Calculated properties

Within rVV10, BiSiTe3 (P-31m) (remark: doubtful) is found to have a CBM effective mass of 0.10 m0.
Li4S3Se3Si2 (P1) was studied in TASK (remark: doubtful), where its CBM effective mass equals 0.68 m0.
Al4AsInP4 (R3m) was studied in DFT (PBEsol), where its CBM effective mass equals 0.33 m0.
GaAl2Te3 (gallium aluminum telluride) (C2/m) was studied in rVV10, where its CBM effective mass equals 0.18 m0.
strontium pyrophosphate (C2/m) was studied in r2SCAN+D3(BJ)-ATM, where its CBM effective mass equals 0.51 m0.
BaNa2Se4Si (I-42m) was studied in r2SCAN+SOC, where its CBM effective mass equals 0.45 m0.
A nanosheet of zirconium diselenide (P6_3mc) (4 layers) was studied in HSE12, where its CBM effective mass equals 0.38 m0.
C4CaCdN4S4 (C2) was studied in DFT (r2SCAN) (remark: doubtful), where its CBM effective mass equals 1.73 m0.
Within SOGGA, Co4P4Se3Te (Pc) is found to have a CBM effective mass of 1.61 m0.
A sheet of HfSnPtSe6 (R3) (1 layer) was studied in HSE06+D3(BJ), where its CBM effective mass equals 0.98 m0.
Within vdW-DF2, Cd3HgS3Se (Cm) (remark: doubtful: the gap is so narrow that the bands may be inverted) is found to have a CBM effective mass of 0.04 m0.
Within mBEEF, LiMg2InSe4 (Ama2) is found to have a CBM effective mass of 0.22 m0.
Within DFT (LDA), GaIn3Se2Te2 (Pm) (remark: doubtful: the gap is so narrow that the bands may be inverted) is found to have a CBM effective mass of 0.07 m0.
Sb3ScSe4Te2 (Pm) was studied in r2SCAN+D3(BJ), where its CBM effective mass equals 0.36 m0.
Within BEEF-vdW, HfSn2S4Se2 (C2/m) (remark: doubtful) is found to have a CBM effective mass of 0.94 m0.
Within DFT (PBEsol), SrMg3C8 (strontium magnesium carbide) (Cm) is found to have a CBM effective mass of 0.51 m0.
Within DFT (PBEsol), Li2BaSiSTe2Se (Cm) is found to have a CBM effective mass of 0.37 m0.
Within PBEsol+U, strontium metavanadate (C2/c) is found to have a CBM effective mass of 2.48 m0.
Rb2SrZn2S4 (rubidium strontium zinc sulfide) (C2/m) was studied in HLE16, where its CBM effective mass equals 0.46 m0.
A nanosheet of niobium oxide dibromide (P-1) (2 layers) was studied in r2SCAN+D3(BJ), where its CBM effective mass equals 0.64 m0.
Li2ReBr6 (lithium rhenium bromide) (P-31m) was studied in hybrid DFT (HSE06) (remark: not the ground state; doubtful), where its CBM effective mass equals 2.23 m0.
Within HSE06+D3(BJ), a nanosheet of GeInTe3 (P-31m) (2 layers) (remark: doubtful) is found to have a CBM effective mass of 0.33 m0.
BaCaPbSrTe4 (P2/m) was studied in DFT (LDA) (remark: doubtful), where its CBM effective mass equals 0.25 m0.
Within r2SCAN+rVV10, Co2Cs4F2S3Se (Cm) (remark: doubtful) is found to have a CBM effective mass of 1.27 m0.
Within OFR2, BrCl3Nb (C2/m) is found to have a CBM effective mass of 2.73 m0.
Cu2O3Si (Cmc2_1) was studied in sX-LDA, where its CBM effective mass equals 0.58 m0.
scandium(III) telluride (R-3) was studied in r2SCAN+SOC (remark: doubtful: the gap is so narrow that the bands may be inverted), where its CBM effective mass equals 0.94 m0.
Within r2SCAN-L, AsInSeZn (R3m) is found to have a CBM effective mass of 0.05 m0.
Be3S2Se (C2/m) was studied in SOGGA11 (remark: doubtful), where its CBM effective mass equals 0.48 m0.
AsLi2S3SeTl (Cm) was studied in DFT (PBEsol), where its CBM effective mass equals 1.09 m0.
ScInSe3 (scandium indium selenide) (Cmc2_1) was studied in r2SCAN+D3(BJ), where its CBM effective mass equals 0.47 m0.
A nanosheet of Sn3ZnO4 (tin zinc oxide) (Amm2) (2 layers) was studied in DFT (r2SCAN) (remark: doubtful), where its CBM effective mass equals 0.73 m0.